Calculated properties

With r2SCAN, we obtain for an arsenic-on-vanadium substitution in tetragonal zircon bismuth vanadate (1 out of 6) a substitution energy E$_{sub}$ of 4.1 eV.

Calculations on a bismuth-on-magnesium substitution in normal spinel magnesium aluminate (1 out of 8) with PBEsol yield a substitution energy E$_{sub}$ of 8.5 eV.

With PET-MAD-S 1.6 (machine-learned potential), we obtain for a germanium-on-carbon substitution (next to 4 W) in TiW$_{2}$SiC$_{4}$ (P3m1, trigonal) (1 out of 16) a substitution energy E$_{sub}$ of 1.6 eV.

Calculations on Cr substituting for V in Nb7V (I4/mmm) (1 in 4) with r2SCAN yield a substitution energy E$_{sub}$ of 0.5 eV.